Calculated properties

Ga2AlIn3Se6, sheet; GGA-PBEsol; formation enthalpy -0.5 eV/atom
Sn3Hf2S7Se3 (P3m1); GGA-PBE (remark: doubtful: it includes the strain energy of another functional's geometry); formation enthalpy -0.8 eV/atom
In3P2As (I-4m2); SevenNet-l3i5 (machine-learned potential); formation enthalpy -0.2 eV/atom
Al2InP3 (Imm2); GGA-PBEsol; formation enthalpy -0.4 eV/atom